{"compound": "Pt(111) with adsorbed Zn(C2H5)", "method": "optB88-vdW//rev-vdW-DF2", "remark": "the same calculation in rev-vdW-DF2 missed its lab check", "formation energy (against Zn(s), CH4(g) and H2(g)) [eV]": 0.10}